First-principles data

DFT-r2SCAN gives an In atom (neighbours O at 2.00, 2.05 and 2.27 Å; H at 1.81 Å; nearest metal Zn at 3.25 Å; 1.81 Å from the defect) at an O vacancy holding two H (charge 0; as two H on metals; the missing O was bonded to 2 In and 1 Zn; nearest metals In at 2.0 Å, In at 2.1 Å, Zn at 2.2 Å, Ga at 2.9 Å and Zn at 3.3 Å) in a-InGaZnO₄ cooled at a rate of 3 × 10¹² K/s (remark: such values missed their lab check, which had only other elements; a learned potential made the glass; the sign means little, as η is near 1) a ¹¹⁵In quadrupolar coupling constant C_Q of -355 MHz and an electric field gradient asymmetry parameter of 0.92.